Simulation summary

| formula | space group | system | functional | remark | result |
|---|---|---|---|---|---|
| zinc blende boron phosphide | - | substitutional hydrogen on the phosphorus site, defect charge +2, H in a relaxed off-site position, scattering by free carriers excluded, 1e20 defects per cm³ | HSE06 (partly with r2SCAN force constants) + T-matrix and Boltzmann transport | the same calculation in r2SCAN missed its lab check on dopants that give free carriers; from a small supercell, whose images affect the defect strongly | mean rate of pure mass-difference scattering of phonons by defects at 1.5 THz 0.030 ns⁻¹; mean rate of pure mass-difference scattering of phonons by defects at 2 THz 0.093 ns⁻¹; mean rate of pure mass-difference scattering of phonons by defects at 3 THz 0.45 ns⁻¹; mean rate of pure mass-difference scattering of phonons by defects at 4 THz 1.4 ns⁻¹; mean rate of pure mass-difference scattering of phonons by defects at 6 THz 6.6 ns⁻¹; mean rate of pure mass-difference scattering of phonons by defects at 8 THz 26 ns⁻¹ |
| ZnInGaO4 | R3m | Re on In's site, ordered model, charge +1, 3 unpaired electrons, no free-carrier scattering, 1e20 defects/cm³ | PBEsol (partly with r2SCAN force constants) + T-matrix and Boltzmann transport | the same calculation in r2SCAN missed its lab check on dopants that give free carriers; leaves out scattering by the defect's spin or reorientation; the real, disordered material conducts heat much less well | mean rate of pure mass-difference scattering of phonons by defects at 0.5 THz 0.0070 ns⁻¹; mean rate of pure mass-difference scattering of phonons by defects at 1 THz 0.12 ns⁻¹; mean rate of pure mass-difference scattering of phonons by defects at 1.5 THz 0.85 ns⁻¹; mean rate of pure mass-difference scattering of phonons by defects at 2 THz 12 ns⁻¹; mean rate of pure mass-difference scattering of phonons by defects at 3 THz 16 ns⁻¹; mean rate of pure mass-difference scattering of phonons by defects at 4 THz 22 ns⁻¹ |
| β-silicon nitride | - | substitutional arsenic on the silicon site, defect charge -3, off-center As resembling an interstitial next to a vacancy, scattering by free carriers excluded, 1e20 defects per cm³ | PBEsol (partly with r2SCAN force constants) + T-matrix and Boltzmann transport | the same calculation in r2SCAN missed its lab check on dopants that give free carriers; this method makes the pure crystal's conductivity far too high | mean rate of pure mass-difference scattering of phonons by defects at 2 THz 0.51 ns⁻¹; mean rate of pure mass-difference scattering of phonons by defects at 3 THz 3.8 ns⁻¹; mean rate of pure mass-difference scattering of phonons by defects at 4 THz 12 ns⁻¹; mean rate of pure mass-difference scattering of phonons by defects at 6 THz 95 ns⁻¹; mean rate of pure mass-difference scattering of phonons by defects at 8 THz 65 ns⁻¹; mean rate of pure mass-difference scattering of phonons by defects at 12 THz 49 ns⁻¹ |
| corundum (aluminum oxide) | - | substitutional carbon on the aluminum site, charge -1, defect conc. 1E20 cm-3, w/o free-carrier scattering | r2SCAN + T-matrix and Boltzmann transport | this method missed its lab check on dopants that give free carriers | mean rate of pure mass-difference scattering of phonons by defects at 2 THz 0.021 ns⁻¹; mean rate of pure mass-difference scattering of phonons by defects at 3 THz 0.11 ns⁻¹; mean rate of pure mass-difference scattering of phonons by defects at 4 THz 0.35 ns⁻¹; mean rate of pure mass-difference scattering of phonons by defects at 6 THz 2.1 ns⁻¹; mean rate of pure mass-difference scattering of phonons by defects at 8 THz 9.9 ns⁻¹; mean rate of pure mass-difference scattering of phonons by defects at 12 THz 17 ns⁻¹ |
| beta-gallium(III) oxide | C2/m, monoclinic | substitutional cadmium on the gallium site, octahedral Ga position, defect charge -1, N_defect = 1 x 10^20 cm^-3, carrier scattering of phonons omitted | r2SCAN + T-matrix and Boltzmann transport | this method missed its lab check on dopants that give free carriers | mean rate of pure mass-difference scattering of phonons by defects at 1.5 THz 0.19 ns⁻¹; mean rate of pure mass-difference scattering of phonons by defects at 2 THz 0.81 ns⁻¹; mean rate of pure mass-difference scattering of phonons by defects at 3 THz 6.7 ns⁻¹; mean rate of pure mass-difference scattering of phonons by defects at 4 THz 21 ns⁻¹; mean rate of pure mass-difference scattering of phonons by defects at 6 THz 13 ns⁻¹ |
| 3C-silicon carbide | F-43m, cubic | substitutional tungsten on the silicon site, 1 × 10²⁰ cm⁻³ defects in the +1 charge state, 1 unpaired electron each, excluding scattering by free carriers | r2SCAN + T-matrix and Boltzmann transport | this method missed its lab check on dopants that give free carriers; leaves out scattering by the defect's spin or reorientation; the force constants are rough | mean rate of pure mass-difference scattering of phonons by defects at 2 THz 3.2 ns⁻¹; mean rate of pure mass-difference scattering of phonons by defects at 3 THz 39 ns⁻¹; mean rate of pure mass-difference scattering of phonons by defects at 4 THz 620 ns⁻¹; mean rate of pure mass-difference scattering of phonons by defects at 6 THz 140 ns⁻¹; mean rate of pure mass-difference scattering of phonons by defects at 8 THz 66 ns⁻¹; mean rate of pure mass-difference scattering of phonons by defects at 12 THz 62 ns⁻¹ |
| MgO (magnesium oxide) | - | substitutional zirconium on the magnesium site, 1 × 10²⁰ cm⁻³ defects in the +1 charge state, 1 unpaired electron each, excluding scattering by free carriers | PBEsol (partly with r2SCAN force constants) + T-matrix and Boltzmann transport | the same calculation in r2SCAN missed its lab check on dopants that give free carriers; leaves out scattering by the defect's spin or reorientation; sensitive to a small gap between the defect's levels | mean rate of pure mass-difference scattering of phonons by defects at 2 THz 1.1 ns⁻¹; mean rate of pure mass-difference scattering of phonons by defects at 3 THz 10 ns⁻¹; mean rate of pure mass-difference scattering of phonons by defects at 4 THz 110 ns⁻¹; mean rate of pure mass-difference scattering of phonons by defects at 6 THz 95 ns⁻¹; mean rate of pure mass-difference scattering of phonons by defects at 8 THz 28 ns⁻¹; mean rate of pure mass-difference scattering of phonons by defects at 12 THz 19 ns⁻¹ |
| zinc-blende GeSi | F-43m | Ir on Ge's site, ordered model, neutral, 1 unpaired electron, 1e20 defects/cm³ | r2SCAN + T-matrix and Boltzmann transport | this method missed its lab check; leaves out scattering by the defect's spin or reorientation; the real, disordered material conducts heat much less well | mean rate of pure mass-difference scattering of phonons by defects at 0.5 THz 0.028 ns⁻¹; mean rate of pure mass-difference scattering of phonons by defects at 1 THz 0.59 ns⁻¹; mean rate of pure mass-difference scattering of phonons by defects at 1.5 THz 5.6 ns⁻¹; mean rate of pure mass-difference scattering of phonons by defects at 2 THz 71 ns⁻¹; mean rate of pure mass-difference scattering of phonons by defects at 3 THz 56 ns⁻¹; mean rate of pure mass-difference scattering of phonons by defects at 4 THz 37 ns⁻¹ |